We ran r²SCAN, with independent particles on W<sub>2</sub>Fe<sub>3</sub>P (P6<sub>3</sub>/mmc) and found that its 365 nm k value of the film is 2.84 and its real part of the film's complex refractive index at 365 nm is 3.19.